Calculated properties

cubic Cu in No. 225, adsorbed Br* on the (111) facet, unreconstructed, with the A step (close-packed, with a square microfacet), on the vicinal (557) surface with terraces 12.4 Å wide, one Br per 7.6 Å of step, with Br at the step, bonded to 2 Cu of the step's edge; DFT-PBEsol; height above the unrelaxed step edge 1.82 Å; offset from the unrelaxed step edge towards the lower terrace 0.48 Å; shortest Br-Cu distance 2.35 Å
RuAl in Pm-3m, adsorbed atomic F on the (110) surface, unreconstructed, with the step along [1-11], on the vicinal (5 4 -1) surface with terraces 10.9 Å wide, one F per 10.3 Å of step, with F at the step, bonded to 1 Al of the step's edge and 1 Ru of the step's edge; DFT-PBEsol; height above the unrelaxed step edge (the lower of its 2 distinct values) 1.17 Å; height above the unrelaxed step edge (the higher of its 2 distinct values) 1.26 Å; offset from the unrelaxed step edge towards the lower terrace 0.60 Å; shortest F-Al distance 1.77 Å
Ir in Fm-3m, solute Al on the (111) surface, unreconstructed, with the B step (close-packed, with a triangular microfacet), on the vicinal (332) surface with terraces 12.5 Å wide, one Al per 8.1 Å of step, with Al attached to the step as an adatom; DFT-PBEsol; height above the unrelaxed step edge -0.21 Å; offset from the unrelaxed step edge towards the lower terrace 2.14 Å; shortest Al-Ir distance 2.47 Å